Computed values

Q: What does DFT (PBE) give for an ultrathin sheet of ordered In0.5Ga0.5Se (remark: doubtful)?
A: The ionization potential is 5.84 eV.

Q: What does DFT-LDA give for an ultrathin sheet of ordered InSe0.5S0.5 (biaxially strained in plane by +2%) (remark: doubtful)?
A: The ionization potential is 6.33 eV.

Q: What does DFT-LDA give for an ultrathin sheet of AsFPt (in-plane uniaxial ε = +3%, ⊥ shortest lattice translation) (remark: doubtful)?
A: The ionization potential is 6.32 eV.

Q: What does hybrid DFT (HSE06) give for an ultrathin sheet of MoSTe (remark: doubtful)?
A: The ionization potential is 6.26 eV.

Task: estimate the PBE0@PBE result for an ultrathin sheet of ordered In0.5Ga0.5S (εyy = +3%, other strain components zero, y in-plane and ⊥ shortest lattice vector) (remark: doubtful).
Answer: ionization potential 6.99 eV

Task: estimate the DFT-LDA result for an ultrathin sheet of ordered Hf0.8Zr0.2S2 (in-plane uniaxial ε = +3%, ⊥ shortest lattice translation).
Answer: ionization potential 6.42 eV

Task: estimate the DFT (r2SCAN) result for an ultrathin sheet of ordered Ta0.5Nb0.5OSe.
Answer: ionization potential 6.18 eV

Task: estimate the HSEsol result for an ultrathin sheet of PtSe4Sn.
Answer: ionization potential 6.08 eV

Task: estimate the PBE0@PBE result for an ultrathin sheet of GeSb2Se2Te2 (remark: doubtful).
Answer: ionization potential 5.41 eV

Q: What does AM05 give for a sheet of NaSbBr4?
A: The ionization potential is 6.63 eV.

Q: What does DFT (PBE) give for an ultrathin sheet of MoTe2?
A: The ionization potential is 4.84 eV.

Q: What does PBE0@PBE give for an ultrathin sheet of PtS3SeSn (uniaxial strain of +3% parallel to the shortest primitive vector) (remark: doubtful)?
A: The ionization potential is 7.34 eV.

Task: estimate the DFT-LDA result for an ultrathin sheet of I2Li4O (biaxially strained in plane by +0.75%).
Answer: ionization potential 6.37 eV

Q: What does DFT (PBEsol) give for an ultrathin sheet of BiSbTe3 (biaxially strained in plane by -0.5%)?
A: The ionization potential is 5.06 eV.

Q: What does HSE06@PBE give for an ultrathin sheet of Hf2S2Se4Zr (in-plane uniaxial ε = +1.5%, ⊥ shortest lattice translation)?
A: The ionization potential is 6.27 eV.

Q: What does HSEsol give for an ultrathin sheet of HfSSe (remark: doubtful)?
A: The ionization potential is 6.14 eV.

Task: estimate the PW91 result for an ultrathin sheet of O2Pt (biaxially strained in plane by -1.6%).
Answer: ionization potential 7.26 eV

Q: What does DFT-LDA give for an ultrathin sheet of Ga6SSe2Te3 (remark: doubtful)?
A: The ionization potential is 5.69 eV.

Q: What does DFT (PBE) give for a sheet of PtZrTiS6?
A: The ionization potential is 6.15 eV.

Q: What does RPBE give for an ultrathin sheet of Sb4Sc2Te9?
A: The ionization potential is 4.75 eV.

Task: estimate the DFT (r2SCAN) result for an ultrathin sheet of Sb2Se2Te (biaxially strained in plane by +2.25%) (remark: doubtful).
Answer: ionization potential 5.72 eV

Task: estimate the HSE06@PBE result for an ultrathin sheet of ordered GaTe0.5Se0.25S0.25 (biaxially strained in plane by -2.4%) (remark: doubtful).
Answer: ionization potential 5.49 eV

Task: estimate the RPBE result for a sheet of BSb.
Answer: ionization potential 4.44 eV

Task: estimate the DFT (PBE) result for an ultrathin sheet of Se2Sn (at the lattice parameters of SnS2).
Answer: ionization potential 5.57 eV

Task: estimate the DFT (PBE) result for an ultrathin sheet of MoS3.
Answer: ionization potential 6.55 eV

Q: What does DFT (r2SCAN) give for an ultrathin sheet of ordered WSe1.5S0.5 (remark: doubtful)?
A: The ionization potential is 5.31 eV.

Task: estimate the DFT (PBEsol) result for an ultrathin sheet of MoS2.
Answer: ionization potential 5.96 eV

Q: What does HSE06@PBE give for an ultrathin sheet of BrO3?
A: The ionization potential is 9.41 eV.

Task: estimate the SCAN result for a sheet of Sn2SSe3 (remark: doubtful).
Answer: ionization potential 6.49 eV

Task: estimate the PBE+D3(BJ) result for a sheet of PbO.
Answer: ionization potential 4.75 eV

Q: What does PBE+D3 give for an ultrathin sheet of Bi2S2Se?
A: The ionization potential is 5.11 eV.

Q: What does LAK give for a sheet of SnSSe (remark: doubtful)?
A: The ionization potential is 6.57 eV.